Computed values

Task: estimate the PBEsol result for trigonal RuMo4Ni [P3m1] (external pressure of 5 GPa).
Answer: V/N 14.1 Å³/atom

Task: estimate the r2SCAN+D4 result for C4H6N4O3S2 [P-1] (-1.5% biaxial strain in the (100) plane) (remark: doubtful).
Answer: electron effective mass 3.47 m₀